DFT results

| formula | space group | case | lab value | functional | remark | result |
|---|---|---|---|---|---|---|
| RbReF₆ | R3̄m, rhombohedral | - | - | PBEsol | - | V/N 16.7 Å³ per atom |
| Ga₆AsP₅ | C222, orthorhombic | under uniaxial strain of +1.6% in the [010] direction | - | PBEsol | - | calculated bandgap 1.32 eV |
| SrPdAl | P6̄2m, hexagonal | constrained to the SrPdIn lattice | - | r2SCAN | - | density of states N(E) averaged over approximately EF ± 0.2 eV 0.564 states/eV per atom |
| Ti₂Ir | Fd3̄m, cubic | +2.4% (111) biaxial strain | - | r2SCAN | - | V/N 16.7 Å³ per atom |
| high-pressure clinoenstatite (MgSiO3) | C2/c | +2% biaxial strain in the (100) plane, other dimensions held | - | r2SCAN | doubtful | hole effective mass (harmonic mean over directions) 2.743 m₀ |
| MnAu₃Ga | P2₁/m, monoclinic | ferromagnetically ordered | - | TASK | - | density of states N(E) averaged over approximately EF ± 0.2 eV 0.258 states/eV per atom; spin polarization around the Fermi energy -8.72 %; highest spin moment of any atom 4.324 Bohr magnetons |
| γ-indium monoselenide | - | - | smallest direct gap = 1.35 eV (rhombohedral) | GW (G₀W₀@r2SCAN) | - | calculated minimum direct band gap 1.417 eV |
| Ga₂GeO₅ | Pnnm, orthorhombic | under an applied pressure of 5 GPa | - | r2SCAN | - | largest Ga–ligand distance in the first coordination shell 2.083 Å; relative volume change -3.377 % |
| NiTe₂ (nickel ditelluride) | R3̄m, rhombohedral | - | - | vdW-DF3-opt2 | - | density of states N(E) averaged over approximately EF ± 0.2 eV 0.641 states/eV per atom; Fermi velocity averaged over the Fermi surface 4.607 10⁵ m/s |
| La₃Al₁₅Si₅O₃₇ | Cc, monoclinic | - | - | HSE06 | - | average first-shell bond length around the Si site 1.853 Å |
| Ge₂Si₃ | Imma, orthorhombic | +1% (010) biaxial strain | - | LAK | - | calculated minimum direct band gap 0.951 eV |
| Cd₃Be₅S₄Se₄ | P3m1, trigonal | - | - | HSE06 | - | calculated bandgap 1.70 eV |